We ran r²SCAN on Hf2V3Ru (R-3m) and found that its resistivity × MFP, worst axis is 17.6 ×10⁻¹⁶ Ω m². When KAu₄In₆ (P6̄m2, hexagonal) is calculated with r²SCAN, the resistivity × MFP, worst axis is 22.0 ×10⁻¹⁶ Ω m². We ran r²SCAN on Sr₅Pd₄ (C2/m, monoclinic) and found that its resistivity × MFP, worst axis is 53.5 ×10⁻¹⁶ Ω m² and its degree of spin polarization of the current is -16 %. When Ti2Ni2Pd (P4/mbm) is calculated with r²SCAN, the resistivity × MFP, worst axis is 25.2 ×10⁻¹⁶ Ω m².